Within LDA, ordered WS1.25Se0.75 [Cm] (Cm configuration, 55% heteroatomic pairs) (remark: doubtful: it includes the strain energy of another functional's geometry) is found to have an energy difference ΔE with respect to the Cm arrangement having 45% dissimilar-atom pairs of -1.200 meV atom⁻¹.